Calculated properties

- SiO2(101) (α-cristobalite, 4.9 single silanols/nm²), reaction B-O-H* + SiH3(NiPr2) → B-O-SiH3* + HNiPr2 (next cycle's ligand exchange; following O-H* + BCl3 → O-BCl2* + HCl and then O-BCl2* + H2O → O-BCl(OH)* + HCl and then O-BCl(OH)* + H2O → O-B(OH)2* + HCl; the grafted B is bonded to one O of the surface), 1.63 nm² supercell: HSE06-D3(BJ)//r2SCAN+rVV10 (remark: not checked against measurements) energy change on reactant adsorption (adsorbed minus separated) -0.79 eV, overall reaction energy ΔE (isolated reactants → isolated products) -0.53 eV, relative energy of the adsorbed product state before desorption (separated reactants = 0) -0.92 eV, desorption energy of the gas-phase product 0.39 eV